Calculated properties

At the MACE-MPA-0 (machine-learned potential) level, Pt substituting for Pd in CaPd2NiGa4 (R-3m) (1 in 8) shows a substitution energy of -0.24 eV.
According to MACE-MPA-0 (machine-learned potential), Bi_Ge (next to 1 Ge and 4 Rh) in orthorhombic Ge4IrRh3Y2 (C222, orthorhombic) (substitution level 1/12) has a substitution energy of 1.81 eV.
At the hybrid DFT (HSE06) level, Co_Ni (site 3 of 3) in monoclinic Ge8Ni3PdPt4 (Cm, monoclinic) (substitution level 1/6) shows a substitution energy of 0.55 eV.
According to TM, K substituting for Ba in BaPdAlSi2 (I-4m2) (1 in 5) (remark: doubtful: it includes the strain energy of another functional's geometry) has a substitution energy of 1.81 eV.
According to PET-OMat-S (machine-learned potential), Be substituting for Si in CrB-type ScSi (Cmcm) (1 in 14) has a substitution energy of 1.22 eV.
At the PET-OMAD-S (machine-learned potential) level, B substituting for Ga (site 1 of 7) in Ga7P3Sb4 (Cm) (1 in 21) shows a substitution energy of 0.99 eV.
According to PET-OMAD-S (machine-learned potential), Bi_Te in tetragonal Ag5O4PTe (P4/nmm, tetragonal) (substitution level 1/4) has a substitution energy of 0.66 eV.
At the PET-OMat-S (machine-learned potential) level, Mn substituting for Co in NbIrCo4 (F-43m) (1 in 16) shows a substitution energy of -0.02 eV.
At the MS-PBEl level, S_Se (next to 4 Sr and 2 Y) in tetragonal Se5Sr4Y (I4/m, tetragonal) (substitution level 1/15) (remark: doubtful: it includes the strain energy of another functional's geometry) shows a substitution energy of -0.13 eV.
According to GAM, Sr_Y in tetragonal AgLaYZn (P4mm, tetragonal) (substitution level 1/8) (remark: doubtful: it includes the strain energy of another functional's geometry) has a substitution energy of 0.63 eV.
At the r2SCAN+rVV10 level, Bi_As (site 3 of 4) in monoclinic As4Ga5InN2 (Pm, monoclinic) (substitution level 1/8) (remark: doubtful: it includes the strain energy of another functional's geometry) shows a substitution energy of 1.60 eV.
According to SevenNet-0 (machine-learned potential), Li_Ni in tetragonal FeNiZr4 (I422, tetragonal) (substitution level 1/4) has a substitution energy of 1.70 eV.